DFT-r2SCAN run on tetragonal La₂MnO₄ (space group I4/mmm, tetragonal) (remark: the magnetic order is undecided) finished: highest magnetic moment on any atom = 3.70 μ_B, saturation magnetic polarisation J_s = 0.55 T, magnitude of the spin polarisation of the Fermi-level density of states = 27 %, magnetic energy difference ΔE = E_other − E_FM (lowest-energy other order) = -0.1 meV per magnetic atom
DFT-r2SCAN run on tetragonal Ni₅PdAl₂ (space group P4/mmm, tetragonal) finished: mass density = 8.12 g/cm3, energy above the lowest-energy combination of other phases = 44 meV/atom, cohesive energy = 4.75 eV per atom, density of states at the Fermi level = 0.54 per eV per atom
RPBE run on trigonal Ni₂Ga₂Ge (112̄0) (space group P3̄m1, trigonal) finished: adsorption energy of CO calculated with the RPBE functional = -0.88 eV
DFT-r2SCAN run on hexagonal WPd₃ (space group P6₃/mmc, hexagonal) finished: mass density = 14.05 g/cm3, energy above the lowest-energy combination of other phases = 148 meV/atom, cohesive energy = 5.01 eV per atom, density of states at the Fermi level = 0.73 per eV per atom
DFT-r2SCAN run on Mg4TeSe2S (space group Pmm2) finished: r2SCAN electronic dielectric constant = 4.40
DFT-r2SCAN run on trigonal LiSc₂Nb₆O₁₁ (space group P3̄m1, trigonal) finished: magnetic moment = 0.00 μB/atom
DFT-r2SCAN run on monoclinic ScZr₂Ti₂N₄ (space group C2/m, monoclinic) finished: heat of formation = -1.85 eV per atom
DFT-r2SCAN run on orthorhombic ordered Ga₀.₂Al₀.₈P (space group Cmc2₁, orthorhombic) finished: volume = 20.5 A^3/atom
DFT-PBEsol run on cubic Mn₄Ir₇Ge₆ (space group Im3̄m, cubic) finished: mass density = 13.19 g/cm3, density of states at the Fermi level = 0.57 per eV per atom
DFT-r2SCAN run on monoclinic La₇Sc₈ThO₂₄ (space group Pm, monoclinic), species: O2 finished: ΔE for O₂ release = 12.61 eV per molecule, weight fraction released as O₂ in the first step = 1.6 %
DFT-HSE06 run on orthorhombic Li₂NdCuOSeS (space group Pmmn, orthorhombic) (remark: 4f levels left out) finished: theoretical E_g^dir = 3.00 eV
DFT-HSE06 run on tetragonal Rb₂MgBr₄ (space group I4/mmm, tetragonal) finished: theoretical E_gap = 5.04 eV